With GFN1-xTB (tight binding), we obtain for neutral antisite Ge on the Sn sublattice in SnGe<sub>11</sub> (R3, No. 146) (supercell size: 48 atoms) an electronic density of states near the Fermi level (within about 0.4 eV) of 0.101 states/eV per atom.
Calculations on BaIrPtS<sub>4</sub>O<sub>2</sub> (C2, No. 5) with r²SCAN yield an electronic density of states near the Fermi level (within about 0.4 eV) of 0.645 states/eV per atom.
Calculations on Al<sub>4</sub>N<sub>2</sub>PSb (Cm, No. 8) with HSE06 (remark: doubtful: the cells may differ in a second way, such as a distortion that only some of them made, so their differences needn't come from the stated change) yield an electronic density of states near the Fermi level (within about 0.4 eV) of 0.125 states/eV per atom.
With HSE12s, we obtain for neutral antisite Ga on the Pt sublattice (site 1 of 3) in Ca<sub>2</sub>Pt<sub>4</sub>Zn<sub>3</sub>Ga (P-4m2, No. 115) (supercell size: 30 atoms) an electronic density of states near the Fermi level (within about 0.4 eV) of 0.315 states/eV per atom.
With HISS, we obtain for Sr2Ag3GaAl4 (P-4m2) an electronic density of states near the Fermi level (within about 0.4 eV) of 0.370 states/eV per atom.
Calculations on MgRhPtAl (F-43m) with HSE06 yield an electronic density of states near the Fermi level (within about 0.4 eV) of 0.301 states/eV per atom.
With rev-vdW-DF2, we obtain for a neutral Pt vacancy defect (site 3 of 3) in Sc<sub>2</sub>Pt<sub>8</sub>As (P4/mmm, No. 123) (supercell size: 33 atoms) an electronic density of states near the Fermi level (within about 0.4 eV) of 0.432 states/eV per atom.
With MS-PBEl, we obtain for a neutral Mg vacancy defect in MgAg<sub>2</sub>TeSe<sub>4</sub> (Imma, No. 74) (supercell size: 32 atoms) an electronic density of states near the Fermi level (within about 0.4 eV) of 0.324 states/eV per atom.
Calculations on Ga substituting for Ge in CaNiGe (P4/nmm) (1 in 8) with HSE06 yield an electronic density of states near the Fermi level (within about 0.4 eV) of 0.516 states/eV per atom.
Calculations on neutral antisite Si on the Sb sublattice in Zr<sub>6</sub>SiSb<sub>2</sub> (P31m, No. 157) (supercell size: 27 atoms) with r²SCAN (remark: doubtful: the average over energy may be far from the value at the Fermi level itself, and can even change the other way) yield an electronic density of states near the Fermi level (within about 0.4 eV) of 0.437 states/eV per atom.
Calculations on WTi<sub>3</sub>Mo<sub>2</sub>C<sub>6</sub> (C2/m, No. 12) with PBEsol yield an electronic density of states near the Fermi level (within about 0.4 eV) of 0.330 states/eV per atom.
Calculations on NbWGe<sub>2</sub>Si<sub>2</sub> (P4mm, No. 99) with r²SCAN yield an electronic density of states near the Fermi level (within about 0.4 eV) of 0.248 states/eV per atom.
Calculations on Zn at the Ag position (6-fold site) in YAg<sub>5</sub> (F-43m, No. 216) (substituted fraction x = 1/20) with r2SCAN+SOC yield an electronic density of states near the Fermi level (within about 0.4 eV) of 0.457 states/eV per atom.
With LDA, we obtain for Cd at the Al position in ordered In<sub>0.6</sub>Al<sub>0.4</sub>P (C2/m, No. 12) (substituted fraction x = 1/6) an electronic density of states near the Fermi level (within about 0.4 eV) of 0.463 states/eV per atom.
Calculations on a neutral Pd vacancy defect (site 1 of 3) in Pt<sub>3</sub>Pd<sub>5</sub> (R-3m, No. 166) (supercell size: 32 atoms) with r2SCAN+SOC yield an electronic density of states near the Fermi level (within about 0.4 eV) of 1.434 states/eV per atom.
With optB88-vdW, we obtain for a neutral Si vacancy in Mg2LaSi2 (P4/mmm) (40-atom cell) an electronic density of states near the Fermi level (within about 0.4 eV) of 0.303 states/eV per atom.